Simulation summary

* O vacancy close to the o-HfO₂(100)/a-SiO₂ heterointerface, interface 2, 0.3 Å deep in orthorhombic HfO₂, 2 bonds to Hf and 1 to Si: r2SCAN meta-GGA (remark: one site in one model; a metastable level in HSE06; a nearby site is lower; a lower state of another sort isn't counted; the same calculation in HSE06 missed its lab check) ε(+1/0) − E_VBM (orthorhombic HfO₂) 1.80 eV